DFT results

PBE0-D3(BJ) gives the gas-phase reaction GeMe3(nBu) → GeHMe3 + C4H8 (C4H8: 1-butene) (remark: not checked against measurements) an enthalpy of activation at 298 K (one step) of 366.3 kJ mol⁻¹ and a ΔS^‡ for one step at 298 K, 1 bar of 2 J/(mol K). PBE0-D3(BJ)//ωB97X-D3(BJ) predicts that the gas-phase ligand exchange Si(CH3)3(N(CH3)2) + AlH3 → SiH(CH3)3 + AlH2(N(CH3)2) (remark: not checked against measurements) has an enthalpy of the singlet transition state relative to the separated reactants at 298 K of -25.3 kJ mol⁻¹. CCSD(T)//PBE0-D3(BJ) gives the gas-phase reaction NbMe5 + NH3 → NbMe4(NH2) + CH4 (remark: not checked against measurements; the barrier from the reactants' complex may be much higher) an enthalpy of activation at 298 K (one step, relative to separated reactants) of 42.0 kJ mol⁻¹. r²SCAN-D4//PBE0-D3(BJ) predicts that the gas-phase reaction SiH2(NMe2)2 + HF → SiHF(NMe2)2 + H2 (remark: not checked against measurements; the barrier from the reactants' complex may be much higher) has an enthalpy of activation at 298 K (one step, relative to separated reactants) of 81.1 kJ mol⁻¹.